Simulation summary

1. rutile HfO2 [P42/mnm]: DFT-HSE06 theoretical smallest direct gap 5.637 eV [measured: HfO2 (phase not stated): smallest direct gap = 5.9 eV]
2. B2 lithium bromide: GW (G0W0@PBE) theoretical smallest direct gap 5.600 eV [measured: LiBr (NaCl structure, Fm-3m): band gap = 7.6 eV]
3. GaTiTaO6 [P42nm], at 7.5 GPa: DFT-PBE theoretical smallest direct gap 1.835 eV
4. AlB2P3 [Cmcm], at 1.5 GPa: HSE06@PBE theoretical smallest direct gap 1.041 eV
5. InScYN$_3$ [P3m1, trigonal]: DFT-HSE06 theoretical smallest direct gap 3.082 eV
6. ordered In$_{0.5}$Al$_{1.5}$O$_3$ [R3, rhombohedral]: PBE0 theoretical smallest direct gap 6.047 eV
7. SnLiH$_3$ [P4mm, tetragonal]: DFT-PBEsol (remark: doubtful: the gap is so narrow that the bands may be crossed or inverted) theoretical smallest direct gap 0.256 eV
8. Sb2O5 [Cmcm]: PBE+D3(BJ) theoretical smallest direct gap 0.548 eV